First-principles data

CuF3O2 in P2/m
functional: r2SCAN+rVV10
largest sphere-integrated spin magnetic moment: 1.09 μ_B

FeScZr2 in Immm
functional: r2SCAN
largest sphere-integrated spin magnetic moment: 1.44 μ_B

B2FeTa in Pnma
functional: r2SCAN
largest sphere-integrated spin magnetic moment: 2.07 μ_B
mean spin splitting ⟨ΔEs⟩ of the filled bands (topmost 1 eV): 0.082 eV
avg. spin splitting (CBM to CBM + 1 eV): 0.070 eV
maximum current spin polarization: 6 %
relative energy of the lowest-lying non-altermagnetic spin structure (lowest altermagnet taken as zero): 54 meV per magnetic atom

Bi2NiO6Zr in P21/c
functional: r2SCAN+U
largest sphere-integrated spin magnetic moment: 1.72 μ_B
relative energy of the lowest-lying non-altermagnetic spin structure (lowest altermagnet taken as zero): -2.6 meV per magnetic atom

C12La21Mn8Sn7 in Fm-3m
functional: r2SCAN
largest sphere-integrated spin magnetic moment: 2.17 μ_B
relative energy of the lowest-lying non-altermagnetic spin structure (lowest altermagnet taken as zero): -34 meV per magnetic atom

V2RhPd2 in I4/mmm
functional: r2SCAN
largest sphere-integrated spin magnetic moment: 0.90 μ_B

C6Cs2LiMnN6 in Fm-3m
functional: r2SCAN
largest sphere-integrated spin magnetic moment: 1.63 μ_B

CoLa2Ni3Sb4 in P-4m2
functional: r2SCAN
largest sphere-integrated spin magnetic moment: 1.60 μ_B

RbCm(SO4)2 in P2/c
functional: r2SCAN
largest sphere-integrated spin magnetic moment: 6.46 μ_B

SrRhF6 in Fm-3m
functional: r2SCAN
largest sphere-integrated spin magnetic moment: 0.59 μ_B

O19Ru4Sr7 in C2/m
functional: r2SCAN
largest sphere-integrated spin magnetic moment: 1.12 μ_B

Fe2ZnZr8 in C2/m
functional: r2SCAN
largest sphere-integrated spin magnetic moment: 1.48 μ_B

Ti5RhSb2 in I4/mcm
functional: r2SCAN
largest sphere-integrated spin magnetic moment: 0.48 μ_B

Br4InMnTl in P21/m
functional: r2SCAN+U+rVV10
largest sphere-integrated spin magnetic moment: 4.38 μ_B

B2Co7Sc3 in R-3m
functional: r2SCAN
largest sphere-integrated spin magnetic moment: 1.79 μ_B

AgS4V2 in P3m1
functional: r2SCAN+rVV10
largest sphere-integrated spin magnetic moment: 0.76 μ_B

ZrCuSiAs-type AsLaMnO
functional: r2SCAN
largest sphere-integrated spin magnetic moment: 3.91 μ_B
experimental value: ordered moment 3.34 μB (ZrCuSiAs type, for Mn, neutron scattering)

KS2Ti in R-3m
functional: r2SCAN
largest sphere-integrated spin magnetic moment: 0.78 μ_B

NaMnAlF6 in P-31c
functional: r2SCAN+U
largest sphere-integrated spin magnetic moment: 4.33 μ_B
mean spin splitting ⟨ΔEs⟩ of the filled bands (topmost 1 eV): 0.002 eV
avg. spin splitting (CBM to CBM + 1 eV): 0.001 eV
relative energy of the lowest-lying non-altermagnetic spin structure (lowest altermagnet taken as zero): 0.2 meV per magnetic atom

Ag2K2NpTe4 in C2/m
functional: r2SCAN+rVV10
largest sphere-integrated spin magnetic moment: 3.36 μ_B

CoSiZr in Cmcm
functional: r2SCAN
largest sphere-integrated spin magnetic moment: 0.53 μ_B

CeOs4As12 in Im-3
functional: r2SCAN
largest sphere-integrated spin magnetic moment: 0.73 μ_B

CeI8Mn2 in C2/m
functional: r2SCAN+U+rVV10
largest sphere-integrated spin magnetic moment: 4.49 μ_B

As2CoNiZr4 in Pm
functional: r2SCAN
largest sphere-integrated spin magnetic moment: 1.11 μ_B